Relaxed structures from a DFT study of Ir on Pt's site at the top of the slip by 1/6[11-2] on (111) in Pt (Fm-3m)

They can include metastable forms and reference structures, such as a clean host or a free molecule. Learned potentials proposed many of the starting structures, and made any amorphous part.

A guest at one site (IrPt119), relaxed in r2SCAN with the slip held:
120
Lattice="8.3613 -4.8274 0 0 9.6548 0 -0.1672 1.5126 22.8473" pbc="T T T"
Pt 5.575 -1.609 1.094
Pt 1.394 0.805 1.096
Pt 4.18 0.805 1.096
Pt 6.968 0.804 1.095
Pt 0.002 3.217 1.093
Pt 2.787 3.218 1.097
Pt 5.572 3.217 1.094
Pt 1.394 5.632 1.095
Pt 4.18 5.632 1.094
Pt 6.968 5.632 1.094
Pt 0 8.046 1.094
Pt 2.787 8.048 1.093
Pt 4.181 -0.805 3.373
Pt 6.966 -0.804 3.369
Pt 0 1.609 3.374
Pt 2.787 1.609 3.375
Pt 5.575 1.609 3.374
Pt 1.393 4.023 3.374
Pt 4.181 4.023 3.374
Pt 6.969 4.024 3.37
Pt 0 6.437 3.369
Pt 2.787 6.435 3.369
Pt 5.574 6.436 3.368
Pt 1.394 8.85 3.373
Pt 6.963 -2.408 5.641
Pt 2.787 -0.002 5.649
Pt 1.392 2.414 5.649
Pt 4.182 2.414 5.649
Pt 6.973 2.419 5.642
Pt -0.007 4.829 5.641
Pt 5.581 4.829 5.642
Pt 1.395 7.234 5.641
Pt 4.179 7.234 5.641
Pt 5.565 0.006 5.654
Pt 2.787 4.815 5.655
Pt 0.01 9.661 5.655
Pt 5.569 -1.609 7.912
Pt 1.401 0.809 7.93
Pt 4.172 0.812 7.929
Pt 6.965 0.809 7.914
Pt -0.009 3.223 7.907
Pt 2.789 3.208 7.931
Pt 5.584 3.224 7.91
Pt 1.391 5.628 7.912
Pt 4.183 5.627 7.913
Pt 6.97 5.636 7.913
Pt 0.005 8.045 7.913
Pt 2.787 8.036 7.907
Pt 4.171 -0.786 10.205
Pt 6.968 -0.801 10.209
Pt 0.02 1.612 10.209
Ir 2.78 1.605 10.201
Pt 5.55 1.611 10.214
Pt 1.404 4.005 10.206
Pt 4.17 4.001 10.214
Pt 6.97 4.024 10.211
Pt 0.003 6.436 10.209
Pt 2.79 6.436 10.208
Pt 5.575 6.439 10.209
Pt 1.406 8.866 10.208
Pt 5.404 -1.703 12.542
Pt 8.187 -1.705 12.547
Pt 1.23 0.71 12.536
Pt 4.003 0.718 12.517
Pt 6.803 0.708 12.545
Pt 2.624 3.109 12.518
Pt 8.195 3.119 12.545
Pt 1.227 5.531 12.542
Pt 4.015 5.538 12.545
Pt 6.8 5.537 12.545
Pt 2.618 7.943 12.547
Pt 5.416 3.127 12.552
Pt 8.195 -3.318 14.842
Pt 4.014 -0.896 14.836
Pt 6.803 -0.903 14.847
Pt 2.621 1.513 14.842
Pt 5.405 1.509 14.838
Pt 8.195 1.511 14.846
Pt 1.231 3.924 14.836
Pt 4.009 3.927 14.839
Pt 6.798 3.925 14.849
Pt 2.619 6.344 14.846
Pt 5.406 6.341 14.845
Pt 1.224 8.756 14.842
Pt 6.801 -2.511 17.114
Pt 2.62 -0.097 17.11
Pt 5.407 -0.097 17.11
Pt 8.195 -0.097 17.115
Pt 1.226 2.318 17.111
Pt 4.014 2.318 17.11
Pt 6.8 2.316 17.115
Pt 2.62 4.731 17.111
Pt 5.406 4.731 17.115
Pt 8.194 4.731 17.113
Pt 1.226 7.145 17.114
Pt 4.014 7.145 17.114
Pt 5.407 -1.705 19.387
Pt 8.194 -1.706 19.386
Pt 1.227 0.708 19.385
Pt 4.013 0.708 19.384
Pt 6.8 0.708 19.387
Pt 2.62 3.122 19.386
Pt 5.407 3.121 19.386
Pt 8.194 3.122 19.388
Pt 1.226 5.535 19.387
Pt 4.013 5.535 19.387
Pt 6.801 5.536 19.388
Pt 2.62 7.949 19.386
Pt 8.194 -3.314 21.664
Pt 4.013 -0.901 21.663
Pt 6.8 -0.901 21.663
Pt 2.62 1.513 21.663
Pt 5.407 1.513 21.664
Pt 8.194 1.513 21.664
Pt 1.226 3.926 21.663
Pt 4.013 3.926 21.664
Pt 6.8 3.926 21.664
Pt 2.62 6.34 21.664
Pt 5.407 6.34 21.664
Pt 1.227 8.754 21.663

A guest at one site (IrPt119), relaxed in r2SCAN with the slip held:
120
Lattice="8.3613 -4.8274 0 0 9.6548 0 -0.1672 1.5126 22.8473" pbc="T T T"
Pt 5.574 -1.609 1.092
Pt 1.394 0.804 1.1
Pt 4.181 0.804 1.098
Pt 6.967 0.805 1.092
Pt 0.001 3.219 1.099
Pt 2.787 3.219 1.099
Pt 5.574 3.218 1.092
Pt 1.394 5.632 1.091
Pt 4.181 5.632 1.092
Pt 6.968 5.632 1.098
Pt -0.001 8.045 1.098
Pt 2.788 8.045 1.098
Pt 4.171 -0.799 3.38
Pt 6.96 -0.802 3.368
Pt -0.002 1.61 3.378
Pt 2.789 1.61 3.378
Pt 5.58 1.615 3.368
Pt 1.393 4.011 3.382
Pt 4.189 4.025 3.368
Pt 6.978 4.029 3.38
Pt 0.002 6.429 3.368
Pt 2.785 6.428 3.368
Pt 5.569 6.442 3.368
Pt 1.394 8.848 3.377
Pt 6.957 -2.408 5.638
Pt 5.568 0.006 5.644
Pt 4.191 2.42 5.638
Pt 6.976 2.416 5.644
Pt -0.003 4.82 5.643
Pt 2.79 4.819 5.643
Pt 5.581 4.833 5.644
Pt 1.394 7.229 5.638
Pt 4.172 7.243 5.643
Pt 2.775 0.007 5.663
Pt 1.393 2.4 5.665
Pt 0.013 9.662 5.663
Pt 5.572 -1.608 7.909
Ir 1.394 0.805 7.912
Pt 4.164 0.806 7.91
Pt 6.967 0.804 7.908
Pt 0.007 3.203 7.91
Pt 2.78 3.204 7.91
Pt 5.576 3.219 7.909
Pt 1.393 5.63 7.908
Pt 4.181 5.632 7.908
Pt 6.985 5.633 7.909
Pt 0.009 8.059 7.909
Pt 2.777 8.059 7.909
Pt 4.191 -0.81 10.212
Pt 6.975 -0.807 10.204
Pt 0.012 1.603 10.19
Pt 2.776 1.603 10.189
Pt 5.57 1.603 10.205
Pt 1.394 4.036 10.212
Pt 4.174 4.021 10.205
Pt 6.957 4.017 10.213
Pt -0.003 6.443 10.205
Pt 2.789 6.444 10.204
Pt 5.578 6.43 10.205
Pt 1.393 8.865 10.187
Pt 5.407 -1.705 12.547
Pt 8.194 -1.709 12.541
Pt 1.225 0.707 12.545
Pt 4.012 0.71 12.54
Pt 6.802 0.707 12.543
Pt 2.621 3.12 12.541
Pt 5.408 3.122 12.544
Pt 8.195 3.121 12.543
Pt 1.227 5.535 12.547
Pt 4.013 5.537 12.543
Pt 6.801 5.536 12.544
Pt 2.618 7.951 12.539
Pt 8.194 -3.314 14.845
Pt 4.011 -0.9 14.843
Pt 6.799 -0.901 14.846
Pt 2.62 1.513 14.844
Pt 5.407 1.513 14.844
Pt 8.194 1.511 14.846
Pt 1.226 3.923 14.844
Pt 4.015 3.927 14.844
Pt 6.803 3.927 14.844
Pt 2.62 6.339 14.846
Pt 5.406 6.341 14.846
Pt 1.227 8.752 14.844
Pt 6.8 -2.51 17.115
Pt 2.62 -0.096 17.113
Pt 5.407 -0.096 17.115
Pt 8.194 -0.096 17.115
Pt 1.226 2.317 17.115
Pt 4.014 2.317 17.114
Pt 6.801 2.317 17.114
Pt 2.62 4.731 17.115
Pt 5.407 4.731 17.114
Pt 8.194 4.731 17.113
Pt 1.226 7.145 17.115
Pt 4.013 7.145 17.114
Pt 5.407 -1.706 19.388
Pt 8.194 -1.705 19.388
Pt 1.226 0.708 19.387
Pt 4.013 0.708 19.388
Pt 6.801 0.708 19.388
Pt 2.62 3.122 19.388
Pt 5.407 3.121 19.388
Pt 8.194 3.122 19.387
Pt 1.226 5.535 19.389
Pt 4.014 5.536 19.388
Pt 6.8 5.535 19.388
Pt 2.62 7.949 19.387
Pt 8.195 -3.315 21.666
Pt 4.013 -0.901 21.664
Pt 6.802 -0.902 21.664
Pt 2.619 1.513 21.666
Pt 5.406 1.512 21.665
Pt 8.194 1.512 21.665
Pt 1.226 3.926 21.667
Pt 4.012 3.925 21.663
Pt 6.801 3.927 21.664
Pt 2.62 6.34 21.665
Pt 5.408 6.34 21.665
Pt 1.226 8.756 21.662

A guest at one site (IrPt119), relaxed in r2SCAN with the slip held:
120
Lattice="8.3613 -4.8274 0 0 9.6548 0 -0.1672 1.5126 22.8473" pbc="T T T"
Pt 5.569 -1.604 1.092
Pt 1.394 0.802 1.101
Pt 4.172 0.81 1.104
Pt 6.961 0.807 1.092
Pt -0.001 3.219 1.102
Pt 2.789 3.219 1.102
Pt 5.579 3.223 1.092
Pt 1.394 5.622 1.104
Pt 4.187 5.634 1.093
Pt 6.977 5.637 1.104
Pt 0.001 8.039 1.093
Pt 2.785 8.039 1.092
Pt 4.174 -0.803 3.372
Pt 6.958 -0.799 3.366
Pt 0.012 1.616 3.39
Pt 2.775 1.616 3.39
Pt 5.569 1.615 3.371
Pt 1.394 4.009 3.391
Pt 4.19 4.028 3.366
Pt 6.975 4.025 3.372
Pt -0.003 6.429 3.372
Pt 2.79 6.429 3.372
Pt 5.579 6.442 3.371
Pt 1.393 8.839 3.366
Pt 6.986 -2.413 5.641
Pt 2.778 0.015 5.641
Pt 5.574 0.001 5.64
Ir 1.393 2.413 5.646
Pt 4.163 2.414 5.642
Pt 6.967 2.414 5.641
Pt 0.008 4.812 5.641
Pt 2.779 4.812 5.642
Pt 5.575 4.828 5.64
Pt 1.394 7.24 5.641
Pt 4.181 7.241 5.641
Pt 0.009 9.669 5.641
Pt 5.579 -1.614 7.906
Pt 1.394 0.816 7.891
Pt 4.19 0.799 7.912
Pt 6.974 0.804 7.906
Pt 0.011 3.213 7.892
Pt 2.777 3.212 7.892
Pt 5.569 3.214 7.906
Pt 1.393 5.642 7.912
Pt 4.174 5.631 7.906
Pt 6.959 5.627 7.912
Pt -0.003 8.051 7.906
Pt 2.789 8.051 7.906
Pt 4.184 -0.807 10.209
Pt 6.973 -0.811 10.198
Pt -0.001 1.609 10.202
Pt 2.79 1.609 10.202
Pt 5.578 1.604 10.21
Pt 1.395 4.026 10.203
Pt 4.178 4.021 10.198
Pt 6.964 4.021 10.21
Pt 0 6.44 10.209
Pt 2.785 6.442 10.21
Pt 5.571 6.434 10.21
Pt 1.391 8.858 10.197
Pt 5.407 -1.705 12.546
Pt 8.193 -1.705 12.543
Pt 1.226 0.706 12.543
Pt 4.012 0.71 12.544
Pt 6.802 0.71 12.546
Pt 2.618 3.121 12.543
Pt 5.406 3.122 12.544
Pt 8.194 3.121 12.546
Pt 1.227 5.534 12.545
Pt 4.013 5.535 12.544
Pt 6.801 5.536 12.545
Pt 2.622 7.949 12.545
Pt 8.194 -3.315 14.844
Pt 4.014 -0.9 14.846
Pt 6.801 -0.902 14.846
Pt 2.62 1.513 14.845
Pt 5.407 1.512 14.846
Pt 8.195 1.513 14.847
Pt 1.226 3.926 14.846
Pt 4.013 3.926 14.845
Pt 6.8 3.926 14.846
Pt 2.619 6.341 14.847
Pt 5.406 6.339 14.846
Pt 1.227 8.754 14.845
Pt 6.801 -2.511 17.115
Pt 2.62 -0.097 17.115
Pt 5.407 -0.097 17.116
Pt 8.194 -0.096 17.116
Pt 1.226 2.318 17.115
Pt 4.013 2.317 17.115
Pt 6.801 2.317 17.116
Pt 2.62 4.731 17.116
Pt 5.407 4.73 17.115
Pt 8.194 4.731 17.115
Pt 1.226 7.145 17.117
Pt 4.013 7.145 17.116
Pt 5.408 -1.706 19.388
Pt 8.195 -1.706 19.39
Pt 1.226 0.71 19.387
Pt 4.013 0.708 19.388
Pt 6.802 0.707 19.388
Pt 2.619 3.122 19.39
Pt 5.406 3.122 19.388
Pt 8.194 3.121 19.389
Pt 1.226 5.535 19.391
Pt 4.012 5.535 19.388
Pt 6.801 5.536 19.388
Pt 2.62 7.949 19.388
Pt 8.193 -3.315 21.668
Pt 4.013 -0.901 21.662
Pt 6.801 -0.902 21.668
Pt 2.62 1.513 21.668
Pt 5.407 1.513 21.662
Pt 8.194 1.513 21.668
Pt 1.226 3.926 21.67
Pt 4.013 3.926 21.668
Pt 6.801 3.926 21.662
Pt 2.619 6.34 21.668
Pt 5.407 6.34 21.662
Pt 1.226 8.754 21.662

A guest at one site (IrPt119), relaxed in r2SCAN with the slip held:
120
Lattice="8.3613 -4.8274 0 0 9.6548 0 -0.1672 1.5126 22.8473" pbc="T T T"
Pt 5.567 -1.608 1.096
Pt 8.351 -1.604 1.09
Pt 1.405 0.811 1.114
Pt 4.169 0.811 1.114
Pt 6.963 0.81 1.096
Pt 2.787 3.206 1.114
Pt 5.584 3.224 1.09
Pt 1.391 5.625 1.096
Pt 4.183 5.625 1.096
Pt 6.973 5.637 1.096
Pt 0.007 8.047 1.096
Pt 2.787 8.034 1.09
Pt 4.172 -0.79 3.368
Pt 6.968 -0.805 3.369
Pt 0.017 1.609 3.369
Ir 2.787 1.609 3.368
Pt 5.557 1.609 3.369
Pt 1.402 4.008 3.369
Pt 4.172 4.008 3.369
Pt 6.967 4.023 3.369
Pt 0 6.436 3.369
Pt 2.787 6.437 3.369
Pt 5.574 6.437 3.369
Pt 1.402 8.865 3.368
Pt 6.973 -2.419 5.639
Pt 2.787 0.013 5.619
Pt 5.584 -0.006 5.644
Pt 1.406 2.407 5.619
Pt 4.169 2.407 5.619
Pt 6.962 2.408 5.639
Pt 0.007 4.826 5.639
Pt 2.787 4.839 5.644
Pt 5.567 4.826 5.639
Pt 1.391 7.248 5.639
Pt 4.183 7.248 5.638
Pt -0.01 9.649 5.644
Pt 5.582 -1.612 7.91
Pt 1.392 0.803 7.9
Pt 4.182 0.803 7.9
Pt 6.973 0.799 7.911
Pt 0.01 3.213 7.899
Pt 2.787 3.221 7.901
Pt 5.564 3.212 7.899
Pt 1.395 5.64 7.911
Pt 4.179 5.64 7.911
Pt 6.962 5.626 7.911
Pt -0.008 8.043 7.911
Pt 2.788 8.056 7.898
Pt 4.178 -0.806 10.204
Pt 6.963 -0.803 10.212
Pt 0 1.612 10.204
Pt 2.787 1.609 10.2
Pt 5.575 1.612 10.204
Pt 1.391 4.022 10.205
Pt 4.183 4.022 10.205
Pt 6.973 4.026 10.212
Pt 0 6.437 10.212
Pt 2.786 6.431 10.212
Pt 5.574 6.436 10.212
Pt 1.396 8.849 10.203
Pt 5.405 -1.705 12.547
Pt 8.194 -1.705 12.546
Pt 1.227 0.708 12.543
Pt 4.013 0.708 12.542
Pt 6.799 0.71 12.548
Pt 2.62 3.121 12.544
Pt 5.408 3.122 12.545
Pt 8.195 3.122 12.548
Pt 1.226 5.534 12.548
Pt 4.014 5.534 12.549
Pt 6.801 5.537 12.548
Pt 2.62 7.948 12.545
Pt 8.195 -3.315 14.847
Pt 4.013 -0.901 14.846
Pt 6.801 -0.902 14.847
Pt 2.62 1.513 14.845
Pt 5.406 1.512 14.847
Pt 8.194 1.513 14.849
Pt 1.227 3.926 14.847
Pt 4.013 3.926 14.847
Pt 6.8 3.926 14.847
Pt 2.62 6.34 14.848
Pt 5.407 6.34 14.849
Pt 1.226 8.754 14.846
Pt 6.801 -2.51 17.116
Pt 2.62 -0.094 17.114
Pt 5.407 -0.096 17.116
Pt 8.196 -0.098 17.116
Pt 1.227 2.317 17.118
Pt 4.013 2.317 17.118
Pt 6.8 2.317 17.116
Pt 2.62 4.73 17.119
Pt 5.405 4.73 17.116
Pt 8.194 4.731 17.116
Pt 1.227 7.144 17.117
Pt 4.013 7.144 17.117
Pt 5.407 -1.706 19.387
Pt 8.194 -1.706 19.392
Pt 1.226 0.708 19.392
Pt 4.014 0.708 19.392
Pt 6.8 0.708 19.386
Pt 2.62 3.121 19.395
Pt 5.407 3.121 19.392
Pt 8.194 3.122 19.387
Pt 1.227 5.535 19.393
Pt 4.013 5.535 19.393
Pt 6.801 5.536 19.387
Pt 2.62 7.949 19.386
Pt 4.012 -0.908 21.663
Pt 6.795 -0.896 21.662
Pt -0.158 1.518 21.674
Pt 2.62 1.51 21.671
Pt 5.398 1.518 21.674
Pt 8.187 1.515 21.663
Pt 1.225 3.927 21.672
Pt 4.015 3.927 21.672
Pt 6.806 3.932 21.663
Pt 2.62 6.329 21.675
Pt 5.414 6.342 21.663
Pt 1.228 8.747 21.663

A guest at one site (IrPt119), relaxed in r2SCAN with the slip held:
120
Lattice="8.3613 -4.8274 0 0 9.6548 0 -0.1672 1.5126 22.8473" pbc="T T T"
Pt 5.574 -1.61 1.093
Ir 1.394 0.805 1.093
Pt 4.164 0.804 1.093
Pt 6.968 0.805 1.093
Pt 0.008 3.203 1.094
Pt 2.779 3.204 1.093
Pt 5.574 3.218 1.093
Pt 1.394 5.632 1.093
Pt 4.181 5.632 1.093
Pt 6.985 5.632 1.093
Pt 0.008 8.06 1.092
Pt 2.778 8.061 1.092
Pt 0.012 1.603 3.348
Pt 2.776 1.603 3.347
Pt 1.394 8.863 3.346
Pt 4.191 -0.81 3.372
Pt 6.975 -0.806 3.366
Pt 5.569 1.603 3.366
Pt 1.394 4.035 3.372
Pt 4.173 4.021 3.366
Pt 6.958 4.017 3.372
Pt -0.003 6.444 3.366
Pt 2.79 6.444 3.366
Pt 5.579 6.431 3.366
Pt 6.978 -2.42 5.63
Pt 2.789 -0.001 5.632
Pt 5.58 -0.006 5.642
Pt 1.394 2.416 5.633
Pt 4.171 2.408 5.63
Pt 6.96 2.411 5.642
Pt 0.002 4.835 5.642
Pt 2.785 4.835 5.642
Pt 5.569 4.822 5.642
Pt 4.189 7.239 5.642
Pt 1.393 7.253 5.63
Pt -0.002 9.654 5.632
Pt 5.575 -1.61 7.91
Pt 1.394 0.805 7.902
Pt 4.181 0.805 7.905
Pt 6.967 0.804 7.911
Pt 0 3.218 7.905
Pt 2.788 3.219 7.905
Pt 5.573 3.218 7.91
Pt 1.393 5.632 7.911
Pt 4.181 5.632 7.911
Pt 6.968 5.632 7.906
Pt 0 8.045 7.905
Pt 2.787 8.046 7.904
Pt 4.178 -0.803 10.209
Pt 6.967 -0.805 10.209
Pt 0 1.609 10.207
Pt 2.787 1.609 10.207
Pt 5.575 1.61 10.208
Pt 1.394 4.02 10.21
Pt 4.182 4.023 10.209
Pt 6.971 4.024 10.209
Pt 0 6.436 10.209
Pt 2.786 6.436 10.208
Pt 5.574 6.437 10.209
Pt 1.394 8.85 10.206
Pt 5.408 -1.706 12.547
Pt 8.194 -1.706 12.548
Pt 1.226 0.708 12.547
Pt 4.014 0.707 12.547
Pt 6.801 0.708 12.547
Pt 2.619 3.122 12.548
Pt 5.406 3.121 12.547
Pt 8.194 3.122 12.547
Pt 1.226 5.536 12.549
Pt 4.013 5.536 12.547
Pt 6.8 5.535 12.548
Pt 2.62 7.949 12.546
Pt 4.013 -0.901 14.847
Pt 6.802 -0.902 14.847
Pt 5.406 1.513 14.848
Pt 8.194 1.512 14.848
Pt 4.012 3.925 14.847
Pt 6.801 3.926 14.848
Pt 2.62 6.34 14.848
Pt 5.408 6.34 14.848
Pt 1.227 8.756 14.847
Pt 8.195 -3.315 14.85
Pt 2.619 1.513 14.85
Pt 1.226 3.926 14.851
Pt 6.801 -2.511 17.12
Pt 2.62 -0.097 17.12
Pt 5.406 -0.096 17.115
Pt 8.194 -0.096 17.12
Pt 1.226 2.317 17.123
Pt 4.013 2.317 17.12
Pt 6.8 2.317 17.115
Pt 2.62 4.731 17.12
Pt 5.408 4.731 17.115
Pt 8.194 4.731 17.12
Pt 1.226 7.144 17.114
Pt 4.014 7.144 17.114
Pt 5.402 -1.7 19.387
Pt 8.192 -1.705 19.396
Pt 1.226 0.705 19.396
Pt 4.004 0.714 19.399
Pt 6.793 0.71 19.387
Pt 2.622 3.123 19.396
Pt 5.412 3.127 19.387
Pt 8.196 3.114 19.387
Pt 1.226 5.524 19.399
Pt 4.021 5.538 19.387
Pt 6.81 5.541 19.399
Pt 2.618 7.942 19.387
Pt 4.006 -0.899 21.666
Pt 6.791 -0.895 21.661
Pt -0.156 1.519 21.684
Pt 2.609 1.519 21.684
Pt 5.402 1.518 21.666
Pt 8.192 1.505 21.666
Pt 1.226 3.913 21.685
Pt 4.023 3.932 21.661
Pt 6.808 3.928 21.666
Pt 2.622 6.333 21.666
Pt 5.412 6.346 21.666
Pt 1.226 8.742 21.661
